crystal	case	theory	remark	result
bilayer of GaSe-type Ga2SSe (S-Ga-Ga-Se from the bottom) in AbbA AbbA stacking	site letters run upward through the stack, cations lowercase and anions uppercase	HSE06-D3(BJ) on r²SCAN+rVV10 geometries	not checked against measurements; sensitive to the layer spacing, which this method didn't relax	total energy minus that of the AbbA BccB stacking sequence 98.65 meV per unit cell
bilayer of GaSe-type Ga2SSe (Se-Ga-Ga-S from the bottom) on GaSe in AbbA AbbA stacking	stacking order: bottom → top, anions: uppercase, in-plane lattices: strained to match	LDA	not checked against measurements	total energy minus that of the AbbA BccB stacking sequence 54.49 meV per unit cell; spacing of the atomic planes bounding the van der Waals gap 3.828 Å; dipole potential step (upper vacuum relative to lower vacuum) -222.2 mV
parallel bilayer of GaSe-type GaTe midway between AbbA BccB and AbbA CaaC stacking	site letters run upward through the stack, cations lowercase and anions uppercase	HSE06-D3(BJ) on r²SCAN+rVV10 geometries	not checked against measurements; sensitive to the layer spacing, which this method didn't relax	total energy minus that of the AbbA BccB stacking sequence 30.80 meV per unit cell
parallel bilayer of GaSe-type AlS on GaS midway between AbbA BccB and AbbA CaaC stacking	stacking order: bottom → top, anions: uppercase, in-plane lattices: strained to match	r²SCAN+rVV10	not checked against measurements	total energy minus that of the AbbA BccB stacking sequence 12.17 meV per unit cell; spacing of the atomic planes bounding the van der Waals gap 3.330 Å; dipole potential step (upper vacuum relative to lower vacuum) 24.4 mV
a bilayer of GaSe-type GaInS2 (S-Ga-In-S from the bottom) on GaSe in AbbA CaaC stacking	sites lettered from the bottom, anions in capitals, strained to a common lattice	rev-vdW-DF2	not checked against measurements; sensitive to the choice of valence shells	total energy minus that of the AbbA BccB stacking sequence 1.74 meV per unit cell; spacing of the atomic planes bounding the van der Waals gap 3.152 Å
a parallel bilayer of GaSe-type AlSe with its upper layer shifted 1/6 of the cell's long diagonal from AbbA AbbA stacking	sites lettered from the bottom, anions in capitals, AbbA BccB is at 1/3	r²SCAN+rVV10	not checked against measurements	total energy minus that of the AbbA BccB stacking sequence 36.75 meV per unit cell; spacing of the atomic planes bounding the van der Waals gap 3.701 Å; dipole potential step (upper vacuum relative to lower vacuum) 0.8 mV